DFT results

Task: estimate the PBE+D4 result for 2H-SiC [P63mc].
Answer: ΔE relative to Cm -876.3 meV per atom